Relaxed structures from a DFT study of BH2 adsorbed on Mo(321) precovered with 7.2 Br per nm²

They can include metastable forms and reference structures, such as a clean host or a free molecule. Learned potentials proposed many of the starting structures, and made any amorphous part.

A slab (BBr8H2Mo66), relaxed in rev-vdW-DF2 with the first 30 atoms held:
77
Lattice="9.9571 0 0 -1.9914 11.1768 0 0 0 25" pbc="T T F"
Mo 0 0 6
Mo 7.966 1.863 6
Mo 5.974 3.726 6
Mo 3.983 5.588 6
Mo 1.991 7.451 6
Mo 0 9.314 6
Mo 2.987 0.532 6.841
Mo 0.996 2.395 6.841
Mo 8.961 4.258 6.841
Mo 6.97 6.121 6.841
Mo 4.978 7.983 6.841
Mo 2.987 9.846 6.841
Mo 5.974 1.065 7.683
Mo 3.983 2.927 7.683
Mo 1.991 4.79 7.683
Mo 0 6.653 7.683
Mo 7.966 8.516 7.683
Mo 5.974 10.379 7.683
Mo 8.961 1.597 8.525
Mo 6.97 3.46 8.525
Mo 4.978 5.322 8.525
Mo 2.987 7.185 8.525
Mo 0.996 9.048 8.525
Mo -0.996 10.911 8.525
Mo 3.983 0.266 9.366
Mo 1.991 2.129 9.366
Mo 0 3.992 9.366
Mo 7.966 5.854 9.366
Mo 5.974 7.717 9.366
Mo 3.983 9.58 9.366
Mo 6.989 0.797 10.227
Mo 5.002 2.656 10.202
Mo 3.009 4.517 10.22
Mo 1.003 6.381 10.179
Mo -0.982 8.258 10.229
Mo 6.982 10.109 10.204
Mo 8.008 3.183 11.047
Mo 4.011 6.899 11.039
Mo 0.044 1.299 11.053
Mo 6.021 5.049 11.073
Mo 2.028 8.765 11.077
Mo 0.035 10.635 11.064
Mo 3.026 1.836 11.927
Mo 1.01 3.722 11.878
Mo -0.966 5.582 11.901
Mo 6.985 7.464 11.86
Mo 4.99 9.292 11.926
Mo 3.011 11.162 11.863
Mo 8.002 0.511 12.72
Mo 4.014 4.177 12.696
Mo 1.964 6.089 12.726
Mo 0.017 7.929 12.705
Mo 6.043 2.334 12.761
Mo 7.954 9.789 12.79
Mo 1.032 1.151 13.459
Mo 9.049 2.916 13.466
Mo 7.012 4.857 13.491
Mo 2.982 8.477 13.525
Mo 4.964 6.662 13.578
Mo 0.986 10.354 13.58
Mo 4.049 1.579 14.309
Mo -0.005 5.342 14.317
Mo 7.907 7.127 14.326
Mo 5.962 9.064 14.312
Mo 3.894 10.881 14.293
Mo 1.996 3.522 14.426
H 4.492 5.068 14.465
B 3.168 5.529 14.517
Br -1.077 10.512 15.284
Br 6.274 3.113 15.372
H 2.861 5.2 15.669
Br 2.229 9.425 15.871
Br -0.209 3.309 16.05
Br 5.884 7.131 16.127
Br 5.566 10.783 16.3
Br -0.414 6.9 16.364
Br 3.057 2.245 16.58

A slab (BBr8H2Mo66), relaxed in rev-vdW-DF2 with the first 30 atoms held:
77
Lattice="9.9571 0 0 -1.9914 11.1768 0 0 0 25" pbc="T T F"
Mo 0 0 6
Mo 7.966 1.863 6
Mo 5.974 3.726 6
Mo 3.983 5.588 6
Mo 1.991 7.451 6
Mo 0 9.314 6
Mo 2.987 0.532 6.841
Mo 0.996 2.395 6.841
Mo 8.961 4.258 6.841
Mo 6.97 6.121 6.841
Mo 4.978 7.983 6.841
Mo 2.987 9.846 6.841
Mo 5.974 1.065 7.683
Mo 3.983 2.927 7.683
Mo 1.991 4.79 7.683
Mo 0 6.653 7.683
Mo 7.966 8.516 7.683
Mo 5.974 10.379 7.683
Mo 8.961 1.597 8.525
Mo 6.97 3.46 8.525
Mo 4.978 5.322 8.525
Mo 2.987 7.185 8.525
Mo 0.996 9.048 8.525
Mo -0.996 10.911 8.525
Mo 3.983 0.266 9.366
Mo 1.991 2.129 9.366
Mo 0 3.992 9.366
Mo 7.966 5.854 9.366
Mo 5.974 7.717 9.366
Mo 3.983 9.58 9.366
Mo 6.988 0.797 10.228
Mo 5.002 2.656 10.204
Mo 3.008 4.517 10.22
Mo 1.002 6.382 10.178
Mo -0.982 8.259 10.229
Mo 6.982 10.109 10.203
Mo 8.007 3.183 11.047
Mo 4.011 6.899 11.037
Mo 0.044 1.299 11.053
Mo 6.021 5.048 11.073
Mo 2.028 8.765 11.077
Mo 0.036 10.636 11.064
Mo 3.027 1.837 11.927
Mo 1.009 3.721 11.876
Mo -0.966 5.582 11.901
Mo 6.985 7.463 11.86
Mo 4.991 9.292 11.926
Mo 3.011 11.161 11.864
Mo 8.004 0.512 12.719
Mo 4.009 4.183 12.702
Mo 1.963 6.088 12.724
Mo 0.017 7.929 12.704
Mo 6.042 2.334 12.761
Mo 7.956 9.789 12.791
Mo 1.036 1.155 13.46
Mo 9.048 2.917 13.467
Mo 7.012 4.855 13.491
Mo 2.983 8.47 13.526
Mo 4.968 6.662 13.577
Mo 0.988 10.355 13.58
Mo 4.048 1.58 14.311
Mo -0.003 5.343 14.315
Mo 7.908 7.126 14.326
Mo 5.963 9.063 14.312
Mo 3.894 10.878 14.292
Mo 1.998 3.51 14.424
H 4.478 5.065 14.457
B 3.155 5.547 14.524
Br -1.074 10.515 15.283
Br 6.274 3.11 15.373
H 2.877 5.248 15.688
Br 2.232 9.426 15.87
Br -0.208 3.314 16.05
Br 5.883 7.128 16.126
Br 5.569 10.783 16.298
Br -0.415 6.903 16.362
Br 3.058 2.257 16.582

A slab (BBr8H2Mo66), relaxed in rev-vdW-DF2 with the first 30 atoms held:
77
Lattice="9.9571 0 0 -1.9914 11.1768 0 0 0 25" pbc="T T F"
Mo 0 0 6
Mo 7.966 1.863 6
Mo 5.974 3.726 6
Mo 3.983 5.588 6
Mo 1.991 7.451 6
Mo 0 9.314 6
Mo 2.987 0.532 6.841
Mo 0.996 2.395 6.841
Mo 8.961 4.258 6.841
Mo 6.97 6.121 6.841
Mo 4.978 7.983 6.841
Mo 2.987 9.846 6.841
Mo 5.974 1.065 7.683
Mo 3.983 2.927 7.683
Mo 1.991 4.79 7.683
Mo 0 6.653 7.683
Mo 7.966 8.516 7.683
Mo 5.974 10.379 7.683
Mo 8.961 1.597 8.525
Mo 6.97 3.46 8.525
Mo 4.978 5.322 8.525
Mo 2.987 7.185 8.525
Mo 0.996 9.048 8.525
Mo -0.996 10.911 8.525
Mo 3.983 0.266 9.366
Mo 1.991 2.129 9.366
Mo 0 3.992 9.366
Mo 7.966 5.854 9.366
Mo 5.974 7.717 9.366
Mo 3.983 9.58 9.366
Mo 6.988 0.802 10.23
Mo 4.999 2.657 10.211
Mo 3.006 4.516 10.225
Mo 1.004 6.387 10.164
Mo -0.985 8.255 10.224
Mo 6.98 10.116 10.199
Mo 4.017 6.896 11.034
Mo 0.039 1.314 11.062
Mo 8.008 3.18 11.07
Mo 6.021 5.045 11.075
Mo 2.028 8.763 11.068
Mo 0.032 10.638 11.063
Mo 6.988 7.477 11.847
Mo 3.031 1.832 11.915
Mo 1.027 3.726 11.868
Mo -0.959 5.566 11.914
Mo 4.993 9.288 11.92
Mo 3.009 11.15 11.855
Mo 7.995 0.495 12.716
Mo 4.018 4.204 12.744
Mo 1.966 6.091 12.712
Mo 0.017 7.922 12.693
Mo 6.003 2.318 12.784
Mo 7.962 9.799 12.785
Mo 1.011 1.184 13.467
Mo 7.038 4.917 13.488
Mo 2.981 8.454 13.521
Mo 8.987 2.892 13.556
Mo 5 6.678 13.576
Mo 0.992 10.336 13.575
Mo 4.014 1.509 14.292
Mo 0.036 5.354 14.32
Mo 7.935 7.152 14.328
Mo 5.978 9.057 14.31
Mo 3.884 10.861 14.29
Mo 2.022 3.468 14.361
H 4.436 5.075 14.469
B 3.125 5.674 14.555
Br 6.816 3.066 15.264
Br -1.07 10.543 15.285
H 2.958 5.593 15.753
Br 2.227 9.398 15.869
Br 5.898 7.129 16.133
Br 0.08 3.399 16.168
Br 5.551 10.76 16.307
Br -0.4 6.926 16.36
Br 3.443 2.551 16.523

A slab (BBr8H2Mo66), relaxed in rev-vdW-DF2 with the first 30 atoms held:
77
Lattice="9.9571 0 0 -1.9914 11.1768 0 0 0 25" pbc="T T F"
Mo 0 0 6
Mo 7.966 1.863 6
Mo 5.974 3.726 6
Mo 3.983 5.588 6
Mo 1.991 7.451 6
Mo 0 9.314 6
Mo 2.987 0.532 6.841
Mo 0.996 2.395 6.841
Mo 8.961 4.258 6.841
Mo 6.97 6.121 6.841
Mo 4.978 7.983 6.841
Mo 2.987 9.846 6.841
Mo 5.974 1.065 7.683
Mo 3.983 2.927 7.683
Mo 1.991 4.79 7.683
Mo 0 6.653 7.683
Mo 7.966 8.516 7.683
Mo 5.974 10.379 7.683
Mo 8.961 1.597 8.525
Mo 6.97 3.46 8.525
Mo 4.978 5.322 8.525
Mo 2.987 7.185 8.525
Mo 0.996 9.048 8.525
Mo -0.996 10.911 8.525
Mo 3.983 0.266 9.366
Mo 1.991 2.129 9.366
Mo 0 3.992 9.366
Mo 7.966 5.854 9.366
Mo 5.974 7.717 9.366
Mo 3.983 9.58 9.366
Mo 6.986 0.788 10.221
Mo 4.996 2.657 10.191
Mo 3 4.523 10.228
Mo 1.011 6.395 10.192
Mo -0.976 8.253 10.222
Mo 6.987 10.103 10.193
Mo 7.999 3.176 11.039
Mo 6.005 5.047 11.048
Mo 0.034 10.638 11.042
Mo 0.05 1.327 11.067
Mo 4.009 6.917 11.083
Mo 2.036 8.76 11.094
Mo 1.015 3.754 11.85
Mo 6.991 7.45 11.831
Mo 3.035 1.837 11.908
Mo -0.965 5.567 11.915
Mo 4.991 9.276 11.942
Mo 3.027 11.148 11.888
Mo 8.044 0.463 12.702
Mo 5.963 2.367 12.739
Mo 4.01 4.184 12.698
Mo 0.008 7.938 12.712
Mo 1.985 6.067 12.779
Mo 8.002 9.781 12.774
Mo 1.05 1.198 13.478
Mo 6.968 4.865 13.461
Mo 0.965 10.342 13.516
Mo 8.97 2.896 13.587
Mo 4.982 6.636 13.572
Mo 2.964 8.585 13.564
Mo 4.037 1.576 14.286
Mo 1.932 3.423 14.327
Mo -0.004 5.344 14.307
Mo 7.886 7.168 14.319
Mo 6.048 8.937 14.297
H 7.092 3.01 14.354
Mo 4.075 11.032 14.388
B 7.354 1.605 14.511
Br 2.928 6.573 15.282
Br -1.144 10.575 15.282
H 6.955 1.3 15.651
Br 6.244 5.622 15.893
Br 2.162 9.897 15.871
Br -0.114 3.39 16.117
Br -0.422 7.034 16.336
Br 3.523 2.9 16.407
Br 5.502 9.829 16.582
